First-principles data

When orthorhombic Ag2PbSiS2Se2 (Fmm2, #42) is calculated with TASK, the harmonic average of the effective mass of holes over crystal directions is 0.649 m0.